Simulation summary

r2SCAN gives FeV3Zr2 (space group R-3m, No. 166) a reflectance (450 nm) of 57 %, a reflectance (550 nm) of 61 %, a reflectance (633 nm) of 64 % and a reflectance (650 nm) of 64 %.

r2SCAN gives InO4Pd2 (space group I4_1/a, No. 88) a resistivity times mean free path along worst axis of 628 ×10⁻¹⁶ Ω m².

r2SCAN predicts that Rb2KTlF6 (space group P21/c) has a quadrupole coupling size (K) of 0.599 MHz, a highest NQR line (K) of 0.325 MHz, a field gradient Vzz (Tl) of 1.61 ×10²¹ V/m² and a field gradient's asymmetry (Tl) of 0.86.

r2SCAN gives Ca3Ir2Si3 (space group Cmcm, No. 63) an interband ε2 (3 eV) of 8.2 and an interband ε2 (5 eV) of 5.5.

r2SCAN predicts that Ta2Pt (space group Fmmm) has a states at the Fermi level per eV per atom of its element (Ta 5d) of 0.96 and a states at the Fermi level per eV per atom of its element (Pt 5d) of 0.31.

r2SCAN gives MgPt5P (space group P4/mmm) a bulk modulus of 218 GPa.

r2SCAN predicts that PtSc2Sn2 (space group C2/m, No. 12) has a reflectance (450 nm) of 50 %, a reflectance (550 nm) of 50 %, a reflectance (633 nm) of 50 % and a reflectance (650 nm) of 50 %.

r2SCAN predicts that C2MgSc4Te (space group P-6m2, No. 187) has a mean Bader charge (Sc) of 1.59 e, a mean Bader charge (Mg) of -0.69 e, a mean Bader charge (C) of -2.29 e and a mean Bader charge (Te) of -1.09 e.

HSE06 gives Au4GeIn2 (space group P-1, No. 2) a calculated band gap of 0.00 eV.

r2SCAN gives CrTc5Ti4 (space group P4/mmm, No. 123) a reflectance (450 nm) of 57 %, a reflectance (550 nm) of 54 %, a reflectance (633 nm) of 57 % and a reflectance (650 nm) of 58 %.

HSE06 predicts that Cm(CO3)2 (space group Cc, No. 9) has a calculated band gap of 0.81 eV.

r2SCAN gives Co4Si2Zr (space group P4_2/mnm, No. 136) a unscreened plasma energy of free electrons of 3.29 eV, a lowest plasmon of 18.98 eV, a plasmonic quality −ε1/ε2 at 633 nm of 0.11, a sunlight absorbed by an opaque piece of 40 %, a daylight through a 10 nm film of 20 % and a width of hyperbolic range of 0.00 eV.

r2SCAN predicts that La2O5Pd (space group I4/m, No. 87) has a nearest neighbours (Pd–O) of 1.94 Å and a nearest neighbours (La–O) of 2.41 Å.

r2SCAN gives orthorhombic perovskite O3PrRu a bulk modulus of 198 GPa.

r2SCAN predicts that LiSrAl3N4 (space group P-1) has a formation energy of -1.37 eV/atom.

r2SCAN gives CaIrMgSn (space group Cmc2_1, No. 36) a states at the Fermi level per eV per atom of its element (Ca 3d) of 0.24, a states at the Fermi level per eV per atom of its element (Ir 5d) of 0.47, a states at the Fermi level per eV per atom of its element (Sn 5s) of 0.036 and a states at the Fermi level per eV per atom of its element (Sn 5p) of 0.47.

r2SCAN gives Bi2O12PdSe4 (space group P2_1/c, No. 14) a bulk modulus of 42 GPa.

r2SCAN gives CuNi2Rh (space group Cm, No. 8) a net magnetic moment of 0.52 μB/atom.

r²SCAN+rVV10 predicts that AgCaLaSe3 (space group Cmcm, No. 63) has a mean Bader basin volume (Ag) of 20.7 Å³, a mean Bader basin volume (Ca) of 15.0 Å³, a mean Bader basin volume (La) of 21.4 Å³ and a mean Bader basin volume (Se) of 33.1 Å³.

r²SCAN+rVV10 gives Rb4AgAuP2 (space group C2/m) a hole mass (along a) of 2.0 m_e, a hole mass (along b) of 2.5 m_e and a hole mass (along c) of 4.0 m_e.

r2SCAN gives AgGaInMg (space group R3m, No. 160) an electrons per atom (filled shells, Ag 4d) of 9.8, a band centre from the Fermi level (filled shells, Ag 4d) of -5.62 eV, an electrons per atom (filled shells, In 5s) of 1.3, a band centre from the Fermi level (filled shells, In 5s) of -5.65 eV, an electrons per atom (filled shells, In 5p) of 2.3 and a band centre from the Fermi level (filled shells, In 5p) of -3.42 eV.

r2SCAN gives CaCd2F6 (space group P4_2/mnm, No. 136) a r2SCAN gap without the coupling of 4.58 eV.

r2SCAN predicts that Ga5La3O14Ta (space group P321, No. 150) has an interband ε2 (3 eV) of 0.28 and an interband ε2 (5 eV) of 0.07.

r2SCAN gives Ca2CuF2O2 (space group I4/mmm, No. 139) an electron mass (in the ab plane) of 0.57 m_e.